formula, symmetry, system, functional, volume [Å³/atom]
Sr2CuInO3S, P4/nmm, "(001) biaxial strain, ε = +0.8%", hybrid DFT (HSE06), 16.4